DFT results

We ran r²SCAN+rVV10 on TiB2(10-11)/NiAs(10-10) and found that its work of separation W_sep is 2.03 J m⁻², its shortest distance across the interface is 2.04 Å and its contact potential difference Φ(TiB2) − Φ(NiAs) is -0.465 eV.